DFT results

Ca3GdAl8 (space group R3m, rhombohedral); PBE+U; unit cell dimension a 5.636 angstrom; cell parameter along the c axis 27.75 angstrom
Nb2MoWS8, sheet; PBE; unit cell dimension a 6.550 angstrom; b lattice parameter 11.36 angstrom; mean nearest-neighbor separation 2.430 angstrom; vertical distance between the top and bottom atoms 3.136 angstrom
WMoN2 (space group Pmm2), +1% biaxial strain in the (010) plane; PBE; unit cell dimension a 2.901 angstrom; b lattice parameter 2.863 angstrom; cell parameter along the c axis 5.030 angstrom; theoretical density 12.24 g/cc; mean nearest-neighbor separation 2.185 angstrom; shortest Mo–neighbor distance in the first coordination shell 2.200 angstrom
Co3NiSi8 (space group Pmmm), +2% uniaxial strain along [001]; PBE; unit cell dimension a 3.797 angstrom; b lattice parameter 5.310 angstrom; cell parameter along the c axis 7.729 angstrom; theoretical density 4.904 g/cc; mean nearest-neighbor separation 2.320 angstrom; shortest Co–neighbor distance in the first coordination shell 2.317 angstrom
HfTi5N6 (space group P2/m, monoclinic); PBEsol; unit cell dimension a 5.224 angstrom; b lattice parameter 3.019 angstrom; cell parameter along the c axis 7.367 angstrom; theoretical density 7.172 g/cc; mean nearest-neighbor separation 2.103 angstrom; conventional-cell β 90.02 deg
DyCoGe (space group Pnma, orthorhombic); PBE; unit cell dimension a 6.920 angstrom; b lattice parameter 4.249 angstrom; cell parameter along the c axis 7.126 angstrom
ordered MoS0.25Se1.75 (space group P3m1, trigonal), -0.5% biaxial strain in the (0001) plane; PBE+D3(BJ); unit cell dimension a 3.242 angstrom; cell parameter along the c axis 25.31 angstrom; theoretical density 6.981 g/cc; mean nearest-neighbor separation 2.502 angstrom; shortest Se–neighbor distance in the first coordination shell 2.519 angstrom; longest center-to-vertex distance in the Se coordination polyhedron 2.527 angstrom
ordered W0.5Mo0.5O3 (space group Cmm2, orthorhombic), +1.5% uniaxial strain along [010]; PBE; unit cell dimension a 10.80 angstrom; b lattice parameter 10.99 angstrom; cell parameter along the c axis 3.902 angstrom; theoretical density 5.389 g/cc; shortest Mo–neighbor distance in the first coordination shell 1.745 angstrom; average lateral strain -0.554 %
TaNbMoP3 (space group P3m1), -1% biaxial strain in the (0001) plane; PBEsol; unit cell dimension a 3.228 angstrom; cell parameter along the c axis 9.876 angstrom; theoretical density 8.619 g/cc; mean nearest-neighbor separation 2.476 angstrom; shortest Ta–neighbor distance in the first coordination shell 2.507 angstrom; longest center-to-vertex distance in the Ta coordination polyhedron 2.510 angstrom
SeMoS6 (space group P4/mmm, tetragonal), at 4 GPa; PBEsol; unit cell dimension a 4.609 angstrom; cell parameter along the c axis 9.278 angstrom; theoretical density 3.094 g/cc; mean nearest-neighbor separation 2.293 angstrom; avg. NN distance at the Se site (6 neighbors) 2.325 angstrom
GaAl3Sb4 (space group P-4m2); LDA; unit cell dimension a 4.328 angstrom; cell parameter along the c axis 12.20 angstrom; theoretical density 4.635 g/cc; mean nearest-neighbor separation 2.645 angstrom
Ba2ZrVO6 (space group I4/mmm); PBE+U; unit cell dimension a 5.855 angstrom; cell parameter along the c axis 8.103 angstrom